Q: What does r²SCAN ΔSCF on r²SCAN+rVV10 geometries give for a C atom (in C9H24HfN3; bonded to 3 H and C; C-C 1.53 Å; one of 2 alike) of the adsorbed product of the step Hf(NEtMe)4 → Hf(NEtMe)3* + NEtMe* on bare monoclinic HfO2(-111) (coverage 0.76 per nm²) (remark: not checked against measurements; the product may have lower forms)?
A: The core-level C 1s binding-energy shift (relative to C bonded to 3 H and C in gaseous Hf(NEtMe)4) is 0.15 eV, the initial-state part of the C 1s shift (relative to C bonded to 3 H and C in gaseous Hf(NEtMe)4) is 0.99 eV and the final-state (screening) part of the C 1s shift (relative to C bonded to 3 H and C in gaseous Hf(NEtMe)4) is -0.84 eV.